Computed values

Compound  System  Method  Bader charge on the reacting In atom in the transition state [e]  Bader charge on the reacting N atom in the transition state [e]  Bader charge on the reacting Ge atom in the transition state [e]  Bader charge on the reacting H atom in the transition state [e]
InN(10-10) surface without adsorbates  reaction GeH4(g) → GeH3* + H* (dissociative adsorption; GeH3 goes to the N atom and H to the In atom) at two top atoms that face each other across a trough (bare In and bare N), 1.61 nm² surface cell  r2SCAN+rVV10  1.46  -1.46  1.46  -0.42